crystal & symmetry & case & method & remark & result \\
\hline
orthorhombic NiSi & Pnma, no. 62 & Ge randomly substituted for Si, 3.1 defects per 100 lattice sites, i.e. 6% of the Si sublattice & r2SCAN on PBEsol geometries & - & electronic density of states at the Fermi energy, N(EF) 0.26 states/(eV atom) \\
orthorhombic TiSi2 & Fddd, no. 70 & Ge randomly substituted for Si, 11.9 defects per 100 lattice sites, i.e. 18% of the Si sublattice & r2SCAN on PBEsol geometries & - & electronic density of states at the Fermi energy, N(EF) 0.35 states/(eV atom) \\
tetragonal Ru2Al3 & I4/mmm, no. 139 & Al randomly substituted for Ru, 6.0 defects per 100 lattice sites, i.e. 15% of the Ru sublattice & LDA on PBEsol geometries & - & electronic density of states at the Fermi energy, N(EF) 0.30 states/(eV atom) \\
tetragonal Al3Ta & I4/mmm, no. 139 & Al lattice sites left vacant at random, D0₂₂ structure, 6.2 defects per 100 lattice sites, i.e. 8% of the Al sublattice & LDA on PBEsol geometries & - & electronic density of states at the Fermi energy, N(EF) 0.44 states/(eV atom) \\
cubic Mo3Si & Pm-3n, no. 223 & isolated [111] nanowire with a diameter of 0.42 nm, made, 8 atoms/cell, cell formula Mo6Si2 & PBEsol on rescaled r2SCAN geometries & partly reconstructed from the ideal cut & smearing-broadened DOS(EF) for an in-gap Fermi level 0.0003 states/(eV atom) \\
NiAl & Pm-3m & free-standing 0.79 nm diameter [100] nanowire, 12 atoms per repeat, as Al6Ni6 & PBEsol on rescaled r2SCAN geometries & functionals differ widely on its moments; its moments gain little, and may vanish with more k-points & electronic density of states at the Fermi energy, N(EF) 0.640 states/(eV atom) \\
Mo & Im-3m & free-standing 0.47 nm diameter [111] nanowire, 3 atoms per repeat & RPBE on rescaled r2SCAN geometries & the relaxation wasn't fully converged; functionals differ widely on its moments; another spin state competes & electronic density of states at the Fermi energy, N(EF) 2.02 states/(eV atom) \\
W2N (amorphous) & - & melt-and-quench method & LDA on PBEsol geometries & a learned potential made the glass & Fermi-level density of states 0.50 states/(eV atom); energy above the I41/amd crystal 0.211 eV/atom \\
cubic Ir & Fm-3m, no. 225 & O atoms dispersed at random in the lattice interstices, 2.9 defects per 100 lattice sites & LDA on PBEsol geometries & - & electronic density of states at the Fermi energy, N(EF) 0.90 states/(eV atom) \\
Ru & P63/mmc & randomly placed Si atoms on Ru sites, 6.2 per 100 lattice sites & r2SCAN on PBEsol geometries & - & electronic density of states at the Fermi energy, N(EF) 0.77 states/(eV atom) \\
cubic CoSi & P213, no. 198 & substrate-free layer, 1.75 nm thick, parallel to the (100) plane, 32 layers of atoms, each face ending in cobalt and silicon, cut 1.32 Å above the Co/Si layer beneath & PBEsol on rescaled r2SCAN geometries & functionals differ widely on its moments & electronic density of states at the Fermi energy, N(EF) 0.446 states/(eV atom) \\
cubic Pt & Fm-3m, no. 225 & substrate-free layer, 1.18 nm thick, parallel to the (100) plane, 6 ML thick & r2SCAN on rescaled PBEsol geometries & - & electronic density of states at the Fermi energy, N(EF) 1.93 states/(eV atom) \\
cubic RuAl & Pm-3m, no. 221 & substrate-free layer, 0.78 nm thick, parallel to the (111) plane, 9 atomic layers, Al-terminated on both sides, ordered N adlayer of 6.5 atoms/nm² on the top surface & r2SCAN & the adsorbed layer is unstable against desorbing as molecules & density of states at the Fermi energy per conductor atom 0.429 states/(eV atom) \\
tetragonal CuAl2 & I4/mcm, no. 140 & O atoms dispersed at random in the lattice interstices, 2.9 defects per 100 lattice sites & LDA on PBEsol geometries & - & electronic density of states at the Fermi energy, N(EF) 0.30 states/(eV atom) \\
orthorhombic TiSi & Pnma, no. 62 & substrate-free layer, 1.09 nm thick, parallel to the (010) plane, 6 ML thick & r2SCAN & - & electronic density of states at the Fermi energy, N(EF) 0.537 states/(eV atom) \\
MoSi2 & I4/mmm & free-standing 0.91 nm thick (110) film, 4 atomic layers & PBEsol + non-self-consistent spin-orbit coupling on rescaled r2SCAN geometries & - & electronic density of states at the Fermi energy, N(EF) 0.330 states/(eV atom) \\
cubic Al & Fm-3m, no. 225 & substrate-free layer, 2.99 nm thick, parallel to the (100) plane, 15 ML thick & RPBE on rescaled r2SCAN geometries & - & electronic density of states at the Fermi energy, N(EF) 0.404 states/(eV atom) \\
cubic PtAl & P213, no. 198 & isolated [111] nanowire with a diameter of 1.09 nm, made, 54 atoms/cell, cell formula Al27Pt27 & RPBE on rescaled r2SCAN geometries & partly reconstructed from the ideal cut & electronic density of states at the Fermi energy, N(EF) 0.476 states/(eV atom) \\
cubic W & Im-3m, no. 229 & substrate-free layer, 3.01 nm thick, parallel to the (100) plane, 19 ML thick & PBEsol + non-self-consistent spin-orbit coupling on rescaled r2SCAN geometries & - & electronic density of states at the Fermi energy, N(EF) 0.570 states/(eV atom) \\
Rh35Si65 (amorphous) & - & melt-and-quench method & PBEsol & a learned potential made the glass & Fermi-level density of states 0.32 states/(eV atom) \\
tetragonal Al3Nb & I4/mmm, no. 139 & Nb lattice sites left vacant at random, D0₂₂ structure, 12.0 defects per 100 lattice sites, i.e. 48% of the Nb sublattice & LDA on PBEsol geometries & a cell changed shape, which a film might not allow & electronic density of states at the Fermi energy, N(EF) 0.38 states/(eV atom) \\
HfN & Fm-3m & randomly placed Hf vacancies, 12.0 per 100 lattice sites, or 24% of the Hf sites & PBEsol & - & electronic density of states at the Fermi energy, N(EF) 0.076 states/(eV atom) \\
cubic RhAl & Pm-3m, no. 221 & isolated [110] nanowire with a diameter of 0.98 nm, made, 24 atoms/cell, cell formula Al12Rh12 & PBEsol + non-self-consistent spin-orbit coupling on rescaled r2SCAN geometries & - & electronic density of states at the Fermi energy, N(EF) 0.343 states/(eV atom) \\
cubic CoSi2 & Fm-3m, no. 225 & Ge randomly substituted for Si, 2.9 defects per 100 lattice sites, i.e. 4% of the Si sublattice & LDA on PBEsol geometries & - & electronic density of states at the Fermi energy, N(EF) 0.32 states/(eV atom) \\